Computed values

At the ωB97M-V//ωB97X-D3(BJ) level, the gas-phase dissociative electron attachment e⁻ + AlMe2(OPh) → AlMe(OPh) + CH3⁻ (remark: not checked against measurements) shows a thermochemical threshold energy at 0 K of 3.61 eV.
According to a collision-limit estimate on r2SCAN-D4//PBE0-D3(BJ), the gas-phase reaction IrCl → Ir + Cl (remark: not checked against measurements; spin-orbit coupling is treated only roughly) has a log10 of an upper bound on the high-pressure rate constant in s⁻¹ (200 °C) of -24.1, a log10 of an upper bound on the high-pressure rate constant in s⁻¹ (300 °C) of -17.2 and a log10 of an upper bound on the high-pressure rate constant in s⁻¹ (400 °C) of -12.4.